Calculated properties

- Cu4P6N12O [I-43m]: PET-OMat-S (machine-learned potential) (remark: without LO-TO splitting) top zone-centre optical mode 1041 cm-1
- Sc3Sb2Te [C2/c]: MACE-MPA-0 (machine-learned potential) bulk elastic modulus 63 GPa
- caesium auride [Pm-3m]: DFT (PBEsol) electron band mass 0.22 mₑ
- SrPbZr3O8 [Cm]: HSE06+BSE electron–hole binding energy of the lowest direct excitonic state 0.577 eV, energy of the first bright exciton 4.340 eV, BSE refractive index at 589 nm 2.217
- Ru2NiAl3 [P4/mmm], using the Fe2NiAl3 cell parameters: PBEsol+DMFT maximum PM-phase persistent d-shell moment 0.080 μB, maximum instantaneous local moment of a d shell 1.328 μB, quasiparticle mass enhancement 1.135
- stannic sulfide, atomically thin sheet: DFT (PBEsol) IP 6.75 eV
- lithium aluminum diselenide [Cm]: HSE06 hybrid DFT strong-absorption onset (α = 10 μm⁻¹) 4.118 eV, reflectivity R(λ = 589 nm) 15.27 %, n at 589 nm 2.282, Im(ñ) at 589 nm 0.026, n at 193 nm 2.340, Im(ñ) at 193 nm 1.627
- Ni2CuAl4 [I4/mmm]: PET-OMat-S (machine-learned potential) bulk elastic modulus 106 GPa
- disodium hexafluorotitanate [P-31m]: PET-MAD-S 1.6+D3(BJ) (machine-learned potential) bulk elastic modulus 54 GPa
- Ba2CdAs2 [Ibam]: DFT (PBEsol) hole effective mass (harmonic mean over directions) 0.325 mₑ
- Ba5Sb2OSe [P4/mmm]: r2SCAN meta-GGA hole effective mass (harmonic mean over directions) 0.285 mₑ, median energy of optical excitations 3.903 eV
- Ag2B2SSe3 [P1], P1 order with 50% unlike pairs: DFT-LDA (remark: doubtful: it includes the strain energy of another functional's geometry) configurational energy relative to the ordered C2 structure containing 50% unlike pairs 1.324 meV per atom
- Sc6MnZnN2 [R32]: AM05 net magnetization 0.39 μ_B/atom
- ScFeC2 [Amm2]: HSE06 hybrid DFT computed band gap Eg 0.00 eV
- Sr2CdSeO6 [Fm-3m], on the lattice of Ba2CdSeO6: BEEF-vdW VRH shear modulus G 27.34 GPa, Hill-averaged Young's modulus 73.81 GPa, c11 150.8 GPa, c12 47.60 GPa, c44 17.35 GPa, Poisson's ratio (Hill) 0.350
- Ni3AgCuGa3 [Pmm2], -0.75% biaxial strain in the (100) plane: PET-MAD-S 1.6 (machine-learned potential) total energy per atom referenced to zero strain 0.804 meV per atom, average in-plane stress (σxx + σyy)/2 (tensile > 0) -1.345 GPa